## InGaZnO<sub>4</sub> (amorphous, quench rate = 270 K/ps), O atom (bonded to 2 Ga and 2 Zn; 2.64 Å from the defect) at an O vacancy (charge 0; the missing O was bonded to 1 In, 1 Ga and 2 Zn; nearest metals In at 1.6 Å, Zn at 1.8 Å, Ga at 2.3 Å, Zn at 2.8 Å and Ga at 3.4 Å)
r2SCAN results
remark: such values missed their lab check; a learned potential made the glass
quadrupole coupling C_Q of ¹⁷O: 2.28 MHz
field-gradient asymmetry η: 0.72